Computed values

| formula | symmetry | functional | result |
|---|---|---|---|
| TlPbUCl6 | P-31c | HSE | largest unsigned sphere-projected magnetic moment among uranium sites 2.72 μ_B |
| cubic BaBiMgO<sub>6</sub>Sr | F-43m, No. 216 | HSE | largest unsigned sphere-projected magnetic moment among oxygen sites 0.18 μ_B |
| Ca2MnIrO6 | P21/c | HSE | largest unsigned sphere-projected magnetic moment among manganese sites 3.32 μ_B; largest unsigned sphere-projected magnetic moment among iridium sites 0.82 μ_B; largest unsigned sphere-projected magnetic moment among oxygen sites 0.17 μ_B |
| orthorhombic Cu<sub>2</sub>La<sub>3</sub>O<sub>8</sub>Sr | Amm2, No. 38 | HSE | largest unsigned sphere-projected magnetic moment among copper sites 0.97 μ_B; largest unsigned sphere-projected magnetic moment among oxygen sites 0.21 μ_B |
| orthorhombic CoGaO<sub>5</sub>Sr<sub>2</sub> | Cmc2<sub>1</sub>, No. 36 | HSE | largest unsigned sphere-projected magnetic moment among cobalt sites 2.87 μ_B; largest unsigned sphere-projected magnetic moment among oxygen sites 0.34 μ_B |
| trigonal Ba<sub>3</sub>Fe<sub>2</sub>O<sub>9</sub>Zr | P-3m1, No. 164 | HSE | largest unsigned sphere-projected magnetic moment among iron sites 3.60 μ_B; largest unsigned sphere-projected magnetic moment among oxygen sites 0.10 μ_B |
| orthorhombic NiPS | Pca2<sub>1</sub>, No. 29 | HSE | largest unsigned sphere-projected magnetic moment among nickel sites 0.97 μ_B |
| monoclinic CoFe<sub>2</sub>O<sub>9</sub>Sr<sub>3</sub> | C2/m, No. 12 | HSE | largest unsigned sphere-projected magnetic moment among iron sites 3.37 μ_B; largest unsigned sphere-projected magnetic moment among cobalt sites 2.70 μ_B; largest unsigned sphere-projected magnetic moment among oxygen sites 0.22 μ_B |
| Y6RuBr10 | P-1 | HSE | largest unsigned sphere-projected magnetic moment among ruthenium sites 0.19 μ_B; largest unsigned sphere-projected magnetic moment among yttrium sites 0.10 μ_B |
| BaMgIrO6 | P312 | HSE | largest unsigned sphere-projected magnetic moment among iridium sites 0.36 μ_B; largest unsigned sphere-projected magnetic moment among oxygen sites 0.19 μ_B |
| monoclinic CaCoO<sub>6</sub>Te | C2, No. 5 | HSE | largest unsigned sphere-projected magnetic moment among cobalt sites 0.92 μ_B |
| triclinic As<sub>4</sub>O<sub>20</sub>Zr<sub>3</sub> | P-1, No. 2 | HSE | largest unsigned sphere-projected magnetic moment among oxygen sites 0.64 μ_B |